First-principles data

GGA-PBEsol run on La2RhAl4Ge2 (I4/mmm) finished: ΔH_f = -0.8 eV atom⁻¹
GGA-PBEsol run on ZrVSb (I4/mmm) finished: ΔH_f = -0.5 eV atom⁻¹
mBEEF run on ScHfLuTi5 (Amm2, orthorhombic) (remark: doubtful: it includes the strain energy of another functional's geometry) finished: ΔH_f = 0.1 eV atom⁻¹
SevenNet-l3i5 (machine-learned potential) run on ordered Sn0.5Ge0.25Si0.25P (I-4, tetragonal) (remark: doubtful: it relaxed to a cell whose proportions differ from the given one's by over 8%) finished: ΔH_f = 0.0 eV atom⁻¹